With DFT (r2SCAN), we obtain for Tc on Hf's site in monoclinic HfO2 (P21/c) (net spin 2 μB at charge +1 and 3 μB at charge 0) (remark: the host also self-traps holes; such energies were too low in their lab check) a vertical luminescence energy for valence-band hole capture, initial defect charge 0 of 0.24 eV and a vertical optical ionization energy, hole to the valence band, initial charge state +1 of 2.83 eV.